Simulation summary

Within HISS, a neutral S antisite on the Bi site (SBi) (3-fold site) in a sheet of Bi2Sb2S3Se3 (calculated in a cell of 30 atoms) (remark: doubtful) is found to have a VBM depth below vacuum of 6.4 eV.
A neutral N monovacancy (v_N) (site 1 of 2) in Sr3VN3 (Cmcm) (calculated in a cell of 28 atoms) was studied in r2SCAN meta-GGA, where its net spin magnetization integrated over the cell equals 1 μ_B.
La3Ag3Zn8 (C2/m) was studied in r2SCAN meta-GGA, where its average DOS within approximately ±0.4 eV of the Fermi level equals 0.536 states/eV per atom.
MnPtF6 (10-10) (R-3) (film thickness 4.5 Å) was studied in HSE06 hybrid DFT (remark: not the ground state; doubtful: it includes the strain energy of another functional's geometry), where its surface formation energy equals 0.5 J/m^2.